Computed values

crystal	case	method	remark	result
reaction Ru(tmm)(CO)3* + O* → Ru(CO)3* + CH2C(CH2)CH2O* on Ru(10-15)	tmm: trimethylenemethane	rev-vdW-DF2	this method puts whole depositions too far uphill	surface reaction energy ΔE, each adsorbate in its own cell 0.36 eV
amorphous HfO2 with 6.7 F per nm²	ligand transfer F* + Ga(NMe2)3 → NMe2* + GaF(NMe2)2, which hands NMe2 to a top Hf atom (originally bonded to 5 F and 1 O), 1.19 nm² cell	RPBE//r2SCAN+rVV10	not checked against measurements; one patch of a glass that a learned potential made; the product has a lower form; the surface is metastable, as it has a lower form	ΔE_rxn (separated reactants → separated products) 0.41 eV; energy change on desorption of the gaseous product -0.06 eV